DFT results

sodium hexafluorotantalate in #225 was studied in MS2 (remark: doubtful), where its electron effective mass m* equals 7.81 m_0.